Simulation summary

MACE-MPA-0+D3(BJ) (machine-learned potential) gives SrScAgTe3 (P21/m) (remark: doubtful: it relaxed to a cell whose proportions differ from the given one's by over 8%; without LO-TO splitting) a highest zone-center phonon of 216 cm-1. DFT-PBEsol gives tetragonal RbAgHgS2 (I-4m2, #119) (remark: without LO-TO splitting) a highest zone-center phonon of 245 cm-1. DFT-HSE06 predicts that rhombohedral La4Zn2Ga (R-3m, #166) (remark: without LO-TO splitting) has a highest zone-center phonon of 127 cm-1. PET-OMat-S (machine-learned potential) gives monoclinic MgMn2Hg2Te5 (Cm, #8) (remark: without LO-TO splitting) a highest zone-center phonon of 240 cm-1.